Simulation summary

Formula & Symmetry & Case & Method & Remark & A_iso(¹⁷⁷Hf) [MHz] & Dipolar ¹⁷⁷Hf hyperfine coupling constant T (A∥ = a_iso + 2T) [MHz] \\
\hline
HfO2 & Pca21 & C on O's site next to Zr on Hf's site, charge -1, spin 1/2, on the O site with 4 Hf at a mean 2.18 Å, about C1 symmetry, nucleus: Hf with 6 O at 2.08 to 2.31 Å and 1 C at 2.22 Å, 2.22 Å from the atom with the most spin & r2SCAN on HSE06 geometries & this charge is never the stable one; the electron may be partly the host's own; the isotropic part lacks core polarization & 77.5 & 11.6 \\